Calculated properties

According to DFT-PBEsol, the band of the O-H stretch of OH bonded to Hf and Si (one mode per cell) at the reacting site after the step O-HfCl2(OH)* + H2O → O-HfCl(OH)2* + HCl (earlier: HfCl4 binds at O-H and loses Cl as HCl, then H2O replaces the grafted group's Cl with OH, releasing HCl) on α-cristobalite SiO2(101) with 4.9 single silanols per nm² (1.6 nm² cell) (remark: such values missed their lab check in r2SCAN+rVV10; the product may have lower forms) has a harmonic frequency of 3590 cm⁻¹.
At the r2SCAN+rVV10 level, the band of the scissor of SiH2 bonded to Ge and Si (one mode per cell) at the reacting site after the step Si2H6(g) → Si2H5* + H* (at two bonded surface atoms (bare Si and bare Ge)) on otherwise H-terminated Si(110) (cell covering 1.3 square nanometres) (remark: the product may have lower forms) shows a harmonic frequency of 911 cm⁻¹ and a harmonic vibrational frequency upon H-to-D isotopic substitution of 663 cm⁻¹.
At the rev-vdW-DF2 level, the band of the N-H stretch of hydrogen-bonded NH2 bonded to Hf and Si (one mode per cell) at the reacting site after the step N-H* + HfI4 → N-HfI3* + HI on β-Si3N4(0001) surface terminated with 6.0 NH2 and 6.0 NH per nm² (cell covering 1.5 square nanometres) (remark: such values missed their lab check in r2SCAN+rVV10; the product may have lower forms) shows a harmonic frequency of 3087 cm⁻¹.
At the r2SCAN+rVV10 level, the band of the antisymmetric C-H stretch of CH3 bonded to three Mo (the lower in wavenumber of 2 such; one mode per cell) at the reacting site before the step Me* + H* → CH4 (earlier: CH4 dissociates at a bond to H) on bare Mo(110) (1.1 nm² cell) (remark: such values missed their lab check in r2SCAN+rVV10) shows a harmonic frequency of 2787 cm⁻¹, an anharmonic frequency (Morse estimate) of 2637 cm⁻¹ and a harmonic vibrational frequency upon H-to-D isotopic substitution of 2054 cm⁻¹.
According to DFT-r2SCAN, the Ge-N pair (Ge_Ga–N_i) in wurtzite GaN (charge +1, C1 but nearly Cs symmetry, local vibrational mode: the 3rd highest of 4, mostly of atoms other than the defect's N) (remark: may lie within the host's longitudinal optical band) has a harmonic vibrational frequency of 773 cm⁻¹, a ν̃_harm (¹⁴N → ¹⁵N at the defect's N) of 771 cm⁻¹ and a harmonic wavenumber ν̃ with one nitrogen-14 atom 1.34 Å from the defect's nitrogen replaced by nitrogen-15 of 754 cm⁻¹.
According to RPBE at r2SCAN's lattice, the As-C pair (As_C–C_i) in cubic diamond (C) (charge +2, C1 but nearly Cs symmetry, local vibrational mode: the 3rd highest of 3 found about its light atoms, mostly of atoms other than the defect's C) has a harmonic vibrational frequency of 1439 cm⁻¹.
At the DFT-r2SCAN level, the H-H pair (H_i–H_i) in rhombohedral LaAlO3 (charge +2, Ci symmetry, local vibrational mode: the highest of 5, shared by the defect's H and H) shows a harmonic vibrational frequency of 3432 cm⁻¹ and a harmonic wavenumber with deuterium substituted for both of the defect's hydrogen atoms of 2498 cm⁻¹.
At the rev-vdW-DF2 level, the band of the symmetric Ti-O stretch of O bonded to three Ti (mixed with the symmetric Ti-O stretch of OH bonded to three Ti; the higher in wavenumber of 2 such; one mode per cell) on O-capped TiN(111), 1 ML O at next-layer N sites, H on one O in three (cell covering 0.9 square nanometres) (remark: such values missed their lab check in r2SCAN+rVV10; an idealized termination) shows a harmonic frequency of 610 cm⁻¹.
At the rev-vdW-DF2 level, the band of the O-H stretch of weakly hydrogen-bonded OH bonded to two Al (one mode per cell) at the reacting site after the step O-H* + Hf(MeCp)2Me(OMe) → O-Hf(MeCp)2(OMe)* + CH4 on hydroxylated α-Al2O3(0001), with 15.3 bridging OH per nm² (1.4 nm² cell) (remark: such values missed their lab check in r2SCAN+rVV10; the product may have lower forms) shows a harmonic frequency of 3666 cm⁻¹.
According to DFT-PBEsol, the band of the symmetric C-H stretch of CH3 bonded to C (one mode per cell) at the reacting site after the step O-H* + Ru(EtCp)(dmpd) → O-Ru(EtCp)* + Hdmpd (dmpd = 2,4-dimethylpentadienyl) on hydroxylated m-HfO2(-111) with 2.3 terminal and 2.3 bridging OH groups per nm² (cell covering 1.3 square nanometres) (remark: such values missed their lab check in r2SCAN+rVV10; the product may have lower forms) has a harmonic frequency of 2938 cm⁻¹.
According to DFT-r2SCAN, the Al-B pair (AlSi–BSi) in 3C-SiC in F-43m, No. 216 (3C polytype, charge -1, Cs symmetry, local vibrational mode: the 2nd highest of 2, mainly a stretch of C-B, in a phonon gap) (remark: its lab check passed, but had no case like this) has a harmonic vibrational frequency of 693 cm⁻¹, a harmonic wavenumber ν̃ after ¹¹B → ¹⁰B isotope substitution of the defect boron atom of 700 cm⁻¹ and a harmonic vibrational frequency with carbon-13 substituted for carbon-12 at a neighbouring site 1.74 Å from the defect's boron atom of 678 cm⁻¹.
At the r2SCAN+rVV10 level, the band of the bend of OH bonded to two Zn (mixed with the bend of OH bonded to Ga; the higher in wavenumber of 2 such; one mode per cell) at the reacting site after the step O-H* + O-ZnEt* → (O)2Zn* + C2H6 (earlier: ZnEt2 binds at O-H and loses Et as C2H6) on amorphous InGaZnO4 surface with 6.9 OH groups per nm² (cell covering 1.2 square nanometres) (remark: such values missed their lab check in r2SCAN+rVV10; one small patch, and a learned potential made the glass; the product may have lower forms) shows a harmonic frequency of 901 cm⁻¹ and a harmonic vibrational frequency upon H-to-D isotopic substitution of 666 cm⁻¹.
According to HSE06 at r2SCAN's lattice, a H interstitial (H_i) in tetragonal ZrSiO4 in I41/amd, No. 141 (charge -1, C2h symmetry, local vibrational mode: the 2nd highest of 2, a bend or wag of H across its bonds to Si and Si) has a harmonic vibrational frequency of 1430 cm⁻¹.
According to RPBE at r2SCAN's lattice, the F-O pair (F_i–O_i) in zinc blende SiGe (an ordered alloy, charge +1, Cs symmetry, local vibrational mode: the 3rd highest of 5, mainly a stretch of Ge-O) has a harmonic mode frequency ω (64-site supercell, Brillouin zone sampled at one point) of 544 cm⁻¹.
At the HSE06 at r2SCAN's lattice level, the H-H pair (H_i–H_i) in cubic ZnS (charge 0, D2d symmetry, local vibrational mode: the 3rd highest of 4, mainly a rattling of the whole H2 molecule) shows a harmonic mode frequency ω (64-site supercell, Brillouin zone sampled at one point) of 654 cm⁻¹.
According to DFT-r2SCAN, O on As's site next to Si on As's site in zinc-blende GaAs in F-43m (charge 0, Cs symmetry, local vibrational mode: the 3rd highest of 6) has a harmonic vibrational frequency of 392 cm⁻¹, a harmonic mode frequency ω (64-site supercell, Brillouin zone sampled at one point) of 396 cm⁻¹ and a harmonic LVM frequency with the defect's ¹⁶O replaced by ¹⁸O of 372 cm⁻¹.
According to r2SCAN+rVV10, the band of the umbrella of CH3 bonded to O (one mode per cell) at the reacting site before the step OMe* → H2C=O* + H* (earlier: OMe is adsorbed alone) on pristine Ru(0001) (cell covering 1.0 square nanometres) (remark: such values missed their lab check in r2SCAN+rVV10) has a harmonic frequency of 1441 cm⁻¹ and a harmonic vibrational frequency upon H-to-D isotopic substitution of 1085 cm⁻¹.
According to r2SCAN+rVV10, the band of the Hf-Cl stretch of Cl bonded to Hf (one mode per cell) at the reacting site after the step HfCl3* → HfCl2* + Cl* (earlier: HfCl4 dissociates at its bond to Cl) on bare monoclinic ZrO2(-111) (1.3 nm² cell) (remark: such values missed their lab check in r2SCAN+rVV10; the product may have lower forms; less sure, as it couples to atoms that were held) has a harmonic frequency of 392 cm⁻¹.
At the DFT-r2SCAN level, the C-N pair (CO–NO) in HfZrO4 in Pc, No. 7 (polar orthorhombic phase, Hf and Zr in alternate (001) planes, charge +3, at a 4-fold site of O and a 3-fold site of O, C1 symmetry, local vibrational mode: the 2nd highest of 3, mainly a stretch of O-C) (remark: its lab check passed, but had no case like this; the structure may be metastable in r2SCAN) shows a harmonic vibrational frequency of 1044 cm⁻¹, a ν̃_harm (¹⁴N → ¹⁵N at the defect's N) of 1043 cm⁻¹, a harmonic vibrational wavenumber after ¹²C → ¹³C isotopic substitution of the defect's C of 1016 cm⁻¹ and a ¹⁸O-labelled mode wavenumber in the harmonic approximation (label replacing one ¹⁶O at 1.37 Å from the C of the defect) of 1028 cm⁻¹.
According to DFT-r2SCAN, the O-Ta pair (OSe–TaW) in 2H-WSe2 (2H polytype, at the measured lattice, charge -1, Cs symmetry, local vibrational mode: the highest of 4) has a harmonic vibrational frequency of 521 cm⁻¹ and a harmonic LVM frequency with the defect's ¹⁶O replaced by ¹⁸O of 493 cm⁻¹.
At the DFT-PBEsol level, the band of the bend of OH bonded to Al and Mo (mixed with the bend of NH bonded to three Al; one mode per cell) at the reacting site after the step O-H* + MoO2Cl2 → O-MoO2Cl* + HCl on AlN(10-10) slab with a single H adsorbed on every top-layer N and a single OH on every top-layer Al (cell covering 0.9 square nanometres) (remark: the product may have lower forms) shows a harmonic frequency of 893 cm⁻¹.
According to DFT-r2SCAN, the Be-P pair (BeIn–PIn) in ZB InP (charge -1, Cs symmetry, local vibrational mode: the 8th highest of 13 found about its light atoms, mostly of atoms other than the defect's Be and P, in a phonon gap) (remark: its lab check passed, but had no case like this; further local modes may be missing; the cell may be too small) has a harmonic vibrational frequency of 259 cm⁻¹.
At the r2SCAN+rVV10 level, a loss peak (mostly the Si-H stretch of SiH2 bonded to two Ge; the higher in wavenumber of 2 such) in the infrared difference spectrum (after less before, reacting groups only, field normal to the surface, 20 cm-1 line width) of the step Cl* + H* → HCl(g) (with both atoms from the first of two neighbouring top atoms that aren't dimerised (SiH-Cl and SiH-H); each site atom also has an outer H) on 1 ML Si/Ge(001)-2×1, otherwise H-covered (cell covering 2.6 square nanometres) (remark: the product may have lower forms) shows a harmonic frequency of 2224 cm⁻¹.
At the RPBE at r2SCAN's lattice level, Si on Y's site next to Si on Y's site in cubic Y2O3 in Ia-3 (charge +2, C1 symmetry, local vibrational mode: the highest of 8) (remark: its lab check passed, but had no case like this) shows a harmonic vibrational frequency of 830 cm⁻¹.